hybrid DFT (HSE06) predicts that a Hf_Ga⁰ center in HfCo₂Ga intermetallic (Fm3̄m, #225) (32-atom supercell, referenced to the pure elements) (remark: doubtful: it includes the strain energy of another functional's geometry) has a formation energy of 0.23 eV.
HISS predicts that a Cr_Ti center in rock-salt titanium monocarbide (with 6.25% chromium) has a density of states within about 0.4 eV of the Fermi level of 0.196 states/eV per atom.
TM gives CsIn3 (I-4m2) a computed gap between filled and empty levels of 0.107 eV.
DFT (PBEsol) predicts that an Ir_Co center (site 2 of 3) in Co₅Cu₂Al₇ intermetallic (P4/mmm, #123) (with 20% iridium) has a lattice constant a of 2.862 Å, a lattice constant c of 20.58 Å, a mean distance from the doped site to its 8 nearest neighbours of 2.566 Å and a change in volume per atom of 2.961 %.
r²SCAN+SOC predicts that LaY₃Pd₁₂ intermetallic (P4/mmm, #123) has a density of states within about 0.4 eV of the Fermi level of 0.433 states/eV per atom.
HISS gives a Hf_Zr center in zirconium titanium nitride ZrTiN (Pmmn, #59) (with 12.5% hafnium) a density of states within about 0.4 eV of the Fermi level of 0.483 states/eV per atom.
PBEsol+DMFT gives Mo₂V₂S₇Te (P3m1, #156) a largest lasting moment of a d shell in the paramagnet of 0.510 μB and a largest instantaneous moment of a d shell of 1.822 μB.
r²SCAN+SOC predicts that a Ge_Bi center (site 2 of 4) in SrLa₂Bi₉ intermetallic (P4/mmm, #123) (1 in every 18 substituted) (remark: doubtful: it includes the strain energy of another functional's geometry) has a substitution energy of 0.54 eV.